DFT results

crystal; symmetry; case; method; remark; result
orthorhombic CdBeS₂; Pna2₁; Cd-site vacancy; r²SCAN with HSE06 band edges; further charges may be stable; emission width at 300 K (electron capture at charge -1) 0.40 eV
Ruddlesden–Popper Sr₃Ti₂O₇; I4/mmm; -; r2SCAN meta-GGA; -; formation energy -3.40 eV/atom
FeIBr5; C2/c; -; r²SCAN+U+rVV10; -; formation energy -0.29 eV/atom
SrAu2SiTe4; I222; (010) surface, ending in AuTe2 over SrSi; r²SCAN+rVV10; -; surface energy 0.41 J/m2